At the HSE03 level, the (0 1 0) surface plane of baddeleyite-type scandium oxide fluoride (7.7 Å thin film) shows an EA of 1.24 eV. According to optPBE-vdW, the (010) surface of In2Al2AsSb3 (P1) (8.8 Å film) has an EA of 4.05 eV. According to DFT-PBEsol, the (1 0 0) surface plane of cesium mercury gallium selenide CsHg2GaSe4 (I222, orthorhombic) (13.3 Å thin film) has an EA of 3.58 eV. At the DFT-PBEsol level, the (1 0 0) surface plane of magnesium mercury zinc selenide Mg2HgZnSe4 (I-42m, tetragonal) (14.8 Å thin film) shows an EA of 4.32 eV.